Calculated properties

We ran rev-vdW-DF2 on S replacing one Rh atom at a depth of 0.8 Å in Si-terminated RhSi(011) (MnP structure) (axes b < a < c, S relaxes off the site) and found that its vertical position of S above the clean surface's outermost atoms is 0.82 Å, its displacement Δr of S from its nominal lattice site is 1.83 Å, its distance between S and the closest Si atom is 2.20 Å, its distance between S and the closest Rh atom is 2.39 Å, its S Bader charge is -0.82 e and its largest atomic displacement in the host lattice is 0.19 Å.
We ran rev-vdW-DF2 on the S_Al defect 4.2 Å beneath the Al/Ni-terminated (110) surface of NiAl and found that its vertical position of S above the clean surface's outermost atoms is -3.98 Å, its displacement Δr of S from its nominal lattice site is 0.21 Å, its distance between S and the closest Ni atom is 2.31 Å, its distance between S and the closest Al atom is 2.77 Å, its S Bader charge is -0.68 e and its largest atomic displacement in the host lattice is 0.09 Å.
We ran rev-vdW-DF2 on the transition state for S diffusion into Ir(111) (1.7 S atoms/nm², between its most stable site on the surface and that up to 2.15 Å deep) and found that its vertical position of S above the clean surface's outermost atoms is 0.09 Å, its distance between S and the closest Ir atom is 2.13 Å and its S Bader charge is -0.17 e.
We ran rev-vdW-DF2 on the S_Ni defect 1.7 Å beneath the Ni/Si-terminated (111) surface of NiSi (axes b < a < c, S relaxes off the site) (remark: a host atom moved far off its site; metastable, as the impurity lies lower away from the site) and found that its vertical position of S above the clean surface's outermost atoms is -0.09 Å, its displacement Δr of S from its nominal lattice site is 1.86 Å, its distance between S and the closest Ni atom is 2.24 Å, its distance between S and the closest Si atom is 2.29 Å, its S Bader charge is -0.87 e and its largest atomic displacement in the host lattice is 1.49 Å.